| Formula | Symmetry | Theory | Remark | Result | measured |
|---|---|---|---|---|---|
| cubic Nb4H7 | P-43m, No. 215 | DFT-r2SCAN | - | shear modulus 71 GPa; Young's modulus 190 GPa | - |
| MgAl2Se4 | R-3m | DD-RSH-CAM with spin-orbit coupling | - | calculated excess of the least direct gap over the band gap by DD-RSH-CAM 0.00 eV | - |
| orthorhombic MnAsO4 | Cmmm, No. 65 | r²SCAN+U | - | shear modulus 94 GPa; Young's modulus 238 GPa | - |
| Cs2TlSb3 | R3m | DFT-PBEsol | - | density 6.10 g/cm³ | - |
| SrMnF5 | Immm | r²SCAN+U | - | calculated least direct gap 2.15 eV | - |
| orthorhombic ThMnF6 | Cmmm, No. 65 | DFT-HSE06 | - | calculated least direct gap 7.43 eV | - |
| AlTa2C MAX phase | - | DFT-r2SCAN | - | density 11.65 g/cm³; states at Fermi level 0.309 per eV per atom | density 11.46 g/cm³ |
| monoclinic Ni8Sr8O23 | Pm, No. 6 | r²SCAN+U | - | volume 12.4 Å³/atom | - |
| tetragonal Mo2B(101) | - | DFT-r2SCAN | - | surface energy 3.20 J/m2 | - |
| tetragonal CoMgGe | P4/nmm, No. 129 | DFT-r2SCAN | - | shear modulus 57 GPa; Young's modulus 145 GPa | - |
| rhombohedral WVF6 | R-3, No. 148 | DFT-r2SCAN | - | density 5.40 g/cm³; energy above competing phases 117 meV/atom; cohesive energy 5.03 eV/atom; states at Fermi level 0.24 per eV per atom | - |
| SiO2 | Cmc21 | DFT-r2SCAN | - | energy of formation -3.01 eV/atom | SiO2 (phase not stated): formation enthalpy -908.3 kJ/mol (298 K) |
| triclinic Sn2LuRbSe6 | P1, No. 1 | r²SCAN+rVV10 | - | net moment 0.00 μB/atom | - |
| CdAs2O6 | P-31m | DFT-HSE06 | - | calculated least direct gap 4.72 eV | - |
| rhombohedral ReCaO3 | R-3c, No. 167 | BEEF-vdW | - | volume 12.2 Å³/atom | - |
| MnSnF6 | Fm-3m | r²SCAN+U | - | largest atomic moment 4.27 μB; magnetisation 0.00 T; lead of parallel spins over the best other order -7 meV per magnetic atom | - |
| α-B6O | - | r²SCAN+rVV10 | - | density 2.63 g/cm³; energy above competing phases -42 meV/atom; cohesive energy 6.57 eV/atom | density 2.65 g/cm³ (B4C type, powder, calculated from cell for B12O2, X-ray density) |
| monoclinic Cu2Rb6F9 | Cm, No. 8 | DFT-PBE | - | volume 22.1 Å³/atom | - |
| rhombohedral PtBiSe | R3m, No. 160 | r²SCAN+D4 | - | energy of formation -0.28 eV/atom | - |
| orthorhombic NiYSi | Pnma, No. 62 | DFT-PBEsol | - | net moment 0.00 μB/atom | - |
| trigonal BaI2O6 | P-3, No. 147 | DFT-HSE06 | - | calculated least direct gap 5.77 eV | - |
| monoclinic PdRb4C16Br6 | Cm, No. 8 | a learned potential, on a structure that the potential relaxed and DFT didn't | - | volume by a learned potential, on a structure that it relaxed and DFT didn't 19.30 Å³ per atom; formation energy by a learned potential, on a structure that it relaxed and DFT didn't -0.618 eV per atom; energy above rivals by a learned potential, on a structure that it relaxed and DFT didn't 31 meV per atom | - |
| tetragonal HfK4Se4 | I-42m, No. 121 | DFT-HSE06 | - | net moment 0.00 μB/atom | - |
| tetragonal UThO4 | I4/mcm, No. 140 | DFT-r2SCAN | the magnetic order is undecided | largest atomic moment 1.69 μB; magnetisation 0.27 T; lead of parallel spins over the best other order 0.0 meV per magnetic atom | - |